Simulation summary

orthorhombic CoP, (001) surface, 8.2 Å film by PBE (remark: doubtful: it includes the strain energy of another functional's geometry) -> surface energy 1.76 J/m²
alpha-PbO2-type GeO2 in Pbcn, (010) surface, 10.8 Å film by SevenNet-0 (machine-learned potential) -> surface energy 1.17 J/m²
cubic GeIrMn2 in F-43m, (110) surface, 6.2 Å film by r²SCAN (remark: doubtful: it includes the strain energy of another functional's geometry) -> surface energy 0.76 J/m²
AgBiSCl2 in Cmcm, (100) surface, 6.0 Å film by PET-OMat-S (machine-learned potential) -> surface energy 0.19 J/m²